* the gas-phase reaction Zr(OEt)4 → Zr(OH)(OEt)3 + C2H4: PBE0-D3(BJ) magnitude of the transition state's imaginary frequency 1977 cm-1, C-H distance in the transition state (breaking bond) 1.415 Å, O-C distance in the transition state (breaking bond) 1.847 Å, O-H distance in the transition state (forming bond) 1.242 Å
* gas-phase reaction InMe2(OiPr) + H2O → InMe(OH)(OiPr) + CH4: PBE0-D3(BJ) magnitude of the transition state's imaginary frequency 1375 cm-1, O-H distance in the transition state (breaking bond) 1.240 Å, In-C distance in the transition state (breaking bond) 2.416 Å, C-H distance in the transition state (forming bond) 1.419 Å, In-O distance in the transition state (forming bond) 2.183 Å
* gas-phase reaction W(NtBu)2(OtBu)2 → W(NtBu)2(OH)(OtBu) + Me2C=CH2: ωB97M-V magnitude of the transition state's imaginary frequency 915 cm-1, C-H distance in the transition state (breaking bond) 1.197 Å, O-C distance in the transition state (breaking bond) 2.529 Å, O-H distance in the transition state (forming bond) 1.569 Å
* the gas-phase reaction BMe2(OiPr) → BHMe2 + Me2CO: PBE0-D3(BJ) magnitude of the transition state's imaginary frequency 268 cm-1, C-H distance in the transition state (breaking bond) 2.028 Å, B-O distance in the transition state (breaking bond) 1.833 Å, B-H distance in the transition state (forming bond) 1.238 Å
* gas-phase reaction Hf(NEt2)(OMe)3 → HfH(OMe)3 + EtN=CHMe: PBE0-D3(BJ) magnitude of the transition state's imaginary frequency 292 cm-1, C-H distance in the transition state (breaking bond) 1.820 Å, Hf-N distance in the transition state (breaking bond) 2.338 Å, Hf-H distance in the transition state (forming bond) 1.940 Å
* the gas-phase reaction Hf(MeCp)2Me(OMe) + NH3 → Hf(MeCp)2(NH2)(OMe) + CH4: PBE0-D3(BJ) magnitude of the transition state's imaginary frequency 1308 cm-1, N-H distance in the transition state (breaking bond) 1.318 Å, Hf-C distance in the transition state (breaking bond) 2.568 Å, C-H distance in the transition state (forming bond) 1.381 Å, Hf-N distance in the transition state (forming bond) 2.303 Å
* the gas-phase reaction Zn(OEt)2 + NH3 → Zn(NH2)(OEt) + EtOH: PBE0-D3(BJ) magnitude of the transition state's imaginary frequency 1093 cm-1, N-H distance in the transition state (breaking bond) 1.313 Å, Zn-O distance in the transition state (breaking bond) 2.037 Å, O-H distance in the transition state (forming bond) 1.198 Å, Zn-N distance in the transition state (forming bond) 1.951 Å
* gas-phase reaction P(NEt2)3 + NH3 → P(NH2)(NEt2)2 + HNEt2: PBE0-D3(BJ) magnitude of the transition state's imaginary frequency 111 cm-1, N-H distance in the transition state (breaking bond) 2.185 Å, P-N distance in the transition state (breaking bond) 2.256 Å, N-H distance in the transition state (forming bond) 1.013 Å, P-N distance in the transition state (forming bond) 1.843 Å
* gas-phase reaction Nb(NMe2)5 → NbH(NMe2)4 + MeN=CH2: PBE0-D3(BJ) magnitude of the transition state's imaginary frequency 106 cm-1, C-H distance in the transition state (breaking bond) 2.045 Å, Nb-N distance in the transition state (breaking bond) 2.653 Å, Nb-H distance in the transition state (forming bond) 1.808 Å
* gas-phase reaction AlH2(dmap) → AlH(CH3N(CH2)CH2CH(CH3)O) + H2, dmap: 1-dimethylamino-2-propoxide: PBE0-D3(BJ) magnitude of the transition state's imaginary frequency 1214 cm-1, C-H distance in the transition state (breaking bond) 1.608 Å, Al-H distance in the transition state (breaking bond) 1.817 Å, H-H distance in the transition state (forming bond) 1.003 Å
* gas-phase reaction TiCl3(NHiPr) → TiCl3(NH2) + propene: PBE0-D3(BJ) magnitude of the transition state's imaginary frequency 1069 cm-1, C-H distance in the transition state (breaking bond) 1.209 Å, N-C distance in the transition state (breaking bond) 2.491 Å, N-H distance in the transition state (forming bond) 1.696 Å
* gas-phase reaction SiCl2(CH3)2 → SiCl(CH2)(CH3) + HCl: PBE0-D3(BJ) magnitude of the transition state's imaginary frequency 655 cm-1, C-H distance in the transition state (breaking bond) 1.594 Å, Si-Cl distance in the transition state (breaking bond) 3.047 Å, Cl-H distance in the transition state (forming bond) 1.482 Å
* gas-phase reaction Bi(NHMe)3 → BiH(NHMe)2 + HN=CH2: PBE0-D3(BJ) magnitude of the transition state's imaginary frequency 731 cm-1, C-H distance in the transition state (breaking bond) 1.451 Å, Bi-N distance in the transition state (breaking bond) 2.709 Å, Bi-H distance in the transition state (forming bond) 2.018 Å
* gas-phase reaction SnCl4 + HF → SnFCl3 + HCl: PBE0-D3(BJ) magnitude of the transition state's imaginary frequency 482 cm-1, F-H distance in the transition state (breaking bond) 1.208 Å, Sn-Cl distance in the transition state (breaking bond) 2.663 Å, Cl-H distance in the transition state (forming bond) 1.493 Å, Sn-F distance in the transition state (forming bond) 2.066 Å
* the gas-phase reaction HiPr-amd → CH3CH(CH3)NHC(CH3)NH + CH3CHCH2, HiPr-amd: N,N'-diisopropylacetamidine: PBE0-D3(BJ) magnitude of the transition state's imaginary frequency 851 cm-1, C-H distance in the transition state (breaking bond) 1.767 Å, C-N distance in the transition state (breaking bond) 1.518 Å, N-H distance in the transition state (forming bond) 1.115 Å
* the gas-phase reaction Si(NMe2)4 + H2O → Si(NMe2)3(OH) + HNMe2: PBE0-D3(BJ) magnitude of the transition state's imaginary frequency 628 cm-1, O-H distance in the transition state (breaking bond) 1.290 Å, Si-N distance in the transition state (breaking bond) 1.900 Å, N-H distance in the transition state (forming bond) 1.178 Å, Si-O distance in the transition state (forming bond) 2.148 Å
* the gas-phase reaction Si(OEt)4 + H2S → Si(OEt)3(SH) + EtOH: PBE0-D3(BJ) magnitude of the transition state's imaginary frequency 229 cm-1, S-H distance in the transition state (breaking bond) 1.791 Å, Si-O distance in the transition state (breaking bond) 1.790 Å, O-H distance in the transition state (forming bond) 1.076 Å, Si-S distance in the transition state (forming bond) 2.633 Å
* gas-phase reaction AlH2(iBu) → AlH + isobutane: PBE0-D3(BJ) magnitude of the transition state's imaginary frequency 1228 cm-1, Al-H distance in the transition state (breaking bond) 1.578 Å, Al-C distance in the transition state (breaking bond) 2.208 Å, C-H distance in the transition state (forming bond) 1.738 Å
* gas-phase reaction Sn(OEt)4 + H2O → Sn(OH)(OEt)3 + EtOH: PBE0-D3(BJ) magnitude of the transition state's imaginary frequency 947 cm-1, O-H distance in the transition state (breaking bond) 1.253 Å, Sn-O distance in the transition state (breaking bond) 2.114 Å, O-H distance in the transition state (forming bond) 1.175 Å, Sn-O distance in the transition state (forming bond) 2.154 Å
* gas-phase reaction SiEt4 + H2O → SiEt3(OH) + C2H6: PBE0-D3(BJ) magnitude of the transition state's imaginary frequency 891 cm-1, O-H distance in the transition state (breaking bond) 1.089 Å, Si-C distance in the transition state (breaking bond) 2.282 Å, C-H distance in the transition state (forming bond) 1.514 Å, Si-O distance in the transition state (forming bond) 1.965 Å
* gas-phase reaction YCp3 + H2O → YCp2(OH) + CpH: PBE0-D3(BJ) magnitude of the transition state's imaginary frequency 988 cm-1, O-H distance in the transition state (breaking bond) 1.362 Å, Y-C distance in the transition state (breaking bond) 3.650 Å, C-H distance in the transition state (forming bond) 1.311 Å, Y-O distance in the transition state (forming bond) 2.190 Å
* gas-phase reaction SiH2Cl2 → SiHCl + HCl: PBE0-D3(BJ) magnitude of the transition state's imaginary frequency 678 cm-1, Si-H distance in the transition state (breaking bond) 1.716 Å, Si-Cl distance in the transition state (breaking bond) 2.564 Å, Cl-H distance in the transition state (forming bond) 1.491 Å
* the gas-phase reaction SnH3(NCO) → SnH2 + HNCO: PBE0-D3(BJ) magnitude of the transition state's imaginary frequency 1322 cm-1, Sn-H distance in the transition state (breaking bond) 1.791 Å, Sn-N distance in the transition state (breaking bond) 2.274 Å, N-H distance in the transition state (forming bond) 1.462 Å
* the gas-phase reaction Pt(CH2CHCH2)2 → PtH(CH2CHCH2) + CH2CCH2: PBE0-D3(BJ) (remark: a bond opens before this saddle, over an unknown barrier) magnitude of the transition state's imaginary frequency 443 cm-1, C-H distance in the transition state (breaking bond) 1.50 Å, Pt-C distance in the transition state (breaking bond) 3.276 Å, Pt-H distance in the transition state (forming bond) 1.621 Å
* gas-phase reaction ZnH(nPr) → ZnH2 + propene: PBE0-D3(BJ) magnitude of the transition state's imaginary frequency 813 cm-1, C-H distance in the transition state (breaking bond) 1.677 Å, Zn-C distance in the transition state (breaking bond) 2.082 Å, Zn-H distance in the transition state (forming bond) 1.658 Å
* gas-phase reaction AsH2(NMe2) → AsH3 + MeN=CH2: PBE0-D3(BJ) magnitude of the transition state's imaginary frequency 740 cm-1, C-H distance in the transition state (breaking bond) 2.179 Å, As-N distance in the transition state (breaking bond) 1.958 Å, As-H distance in the transition state (forming bond) 2.008 Å
* the gas-phase reaction La(iPr)3 → LaH(iPr)2 + propene: PBE0-D3(BJ) magnitude of the transition state's imaginary frequency 143 cm-1, C-H distance in the transition state (breaking bond) 2.131 Å, La-C distance in the transition state (breaking bond) 2.764 Å, La-H distance in the transition state (forming bond) 2.144 Å
* gas-phase reaction SiH3OCH(CH2N(CH3)2)(CH3) → Hdmap + SiH2, Hdmap: 1-dimethylamino-2-propanol: PBE0-D3(BJ) magnitude of the transition state's imaginary frequency 679 cm-1, Si-H distance in the transition state (breaking bond) 1.547 Å, Si-O distance in the transition state (breaking bond) 2.843 Å, O-H distance in the transition state (forming bond) 1.632 Å
* gas-phase reaction Ti(N(CH3)2)2Cl2 → Ti(CH3NCH2)Cl2 + HN(CH3)2: PBE0-D3(BJ) magnitude of the transition state's imaginary frequency 1514 cm-1, C-H distance in the transition state (breaking bond) 1.49 Å, Ti-N distance in the transition state (breaking bond) 2.024 Å, N-H distance in the transition state (forming bond) 1.305 Å
* gas-phase reaction Si(nPr)(OMe)3 + HF → SiF(OMe)3 + C3H8: PBE0-D3(BJ) magnitude of the transition state's imaginary frequency 837 cm-1, F-H distance in the transition state (breaking bond) 1.228 Å, Si-C distance in the transition state (breaking bond) 2.102 Å, C-H distance in the transition state (forming bond) 1.303 Å, Si-F distance in the transition state (forming bond) 2.016 Å
* gas-phase reaction Ir(EtCp)(CO)2 + H2 → IrH(CO)2 + EtCpH: PBE0-D3(BJ) magnitude of the transition state's imaginary frequency 1183 cm-1, H-H distance in the transition state (breaking bond) 1.162 Å, Ir-C distance in the transition state (breaking bond) 2.875 Å, C-H distance in the transition state (forming bond) 1.479 Å, Ir-H distance in the transition state (forming bond) 1.676 Å
* gas-phase reaction AlMe2(OiPr) → AlMe2(OH) + propene: PBE0-D3(BJ) magnitude of the transition state's imaginary frequency 1907 cm-1, C-H distance in the transition state (breaking bond) 1.359 Å, O-C distance in the transition state (breaking bond) 1.935 Å, O-H distance in the transition state (forming bond) 1.280 Å